When rhodium-site gold (Au_Rh) in GaRh₂V (P4/mmm) (1 in 16) is calculated with hybrid DFT (HSE06) (remark: doubtful: the cells may differ in a second way, such as a distortion that only some of them made, so their differences needn't come from the stated change), the density of states within about 0.4 eV of the Fermi level is 0.382 states/eV per atom.

When Hf₃Sc₂YN₆ (C2/m) is calculated with hybrid DFT (HSE06), the density of states within about 0.4 eV of the Fermi level is 0.178 states/eV per atom.

When LaRuIrP2 (I-4m2) is calculated with DFT-PBEsol, the density of states within about 0.4 eV of the Fermi level is 0.489 states/eV per atom.

When antimony-site aluminum (Al_Sb) in BiZr₆Sb (Pm3̄) (1 in 8) is calculated with SOGGA, the density of states within about 0.4 eV of the Fermi level is 1.335 states/eV per atom.

We ran hybrid DFT (HSE06) on Nb₁₆Hf₂C₁₅ (P1) (close pair) and found that its density of states within about 0.4 eV of the Fermi level is 0.258 states/eV per atom.

When a neutral Ru-on-Al antisite (13-fold site) in RuGa2Al6 (P31m) (27-atom cell) is calculated with hybrid DFT (HSE06), the density of states within about 0.4 eV of the Fermi level is 0.270 states/eV per atom.

When Al substituting for In in Yb2InGe2 (P4/mbm) (1 in 6) is calculated with hybrid DFT (HSE06), the density of states within about 0.4 eV of the Fermi level is 0.401 states/eV per atom.

When palladium-site indium (In_Pd) in Zn₂CuPdBa₄ (P6̄m2) (1 in 4) is calculated with r2SCAN+SOC, the density of states within about 0.4 eV of the Fermi level is 0.824 states/eV per atom.

When a neutral beryllium vacancy defect (Vac_Be) (site 2 of 2) in C14 WBe₂ (36-atom cell) is calculated with hybrid DFT (HSE06), the density of states within about 0.4 eV of the Fermi level is 0.204 states/eV per atom.

When neutral interstitial gold (Auᵢ) in Au₆Ba₂Ge₃ (P31m) (33-atom cell) is calculated with DFT (r2SCAN), the density of states within about 0.4 eV of the Fermi level is 0.356 states/eV per atom.

We ran vdW-DF-C09 on calcium-site strontium (Sr_Ca) in Ir₃RuCa₂Si₄ (P4̄m2) (1 in 8) and found that its density of states within about 0.4 eV of the Fermi level is 0.456 states/eV per atom.

When Cu₃Ag₅Co₄ (P3m1) is calculated with DFT (LDA), the density of states within about 0.4 eV of the Fermi level is 0.764 states/eV per atom, the spin polarisation near the Fermi level is -55.75 % and the largest spin moment on one atom is 1.742 μB.

We ran SG4 on hR24-tungsten triboride (R3̄m) and found that its density of states within about 0.4 eV of the Fermi level is 0.104 states/eV per atom.

When rhodium-site arsenic (As_Rh) in Rh₃Cr (Pm3̄m) (1 in 24) is calculated with DFT-PBEsol, the density of states within about 0.4 eV of the Fermi level is 0.954 states/eV per atom, the spin polarisation near the Fermi level is 37.97 %, the net spin moment of the cell is 10.33 μB and the largest spin moment on one atom is 1.938 μB.

We ran OFR2 on ruthenium-site molybdenum (Mo_Ru) (site 4 of 5) in Co₃Ru₅ (P3m1) (20% Mo) and found that its density of states within about 0.4 eV of the Fermi level is 1.040 states/eV per atom and its largest spin moment on one atom is 1.500 μB.

When Sn substituting for Si in MgPtSi (Pnma) (1 in 16) is calculated with hybrid DFT (HSE06), the density of states within about 0.4 eV of the Fermi level is 0.235 states/eV per atom.